[r2SCAN+rVV10] NH4In4IBr4 (space group P-4): heat of formation = -0.62 eV/atom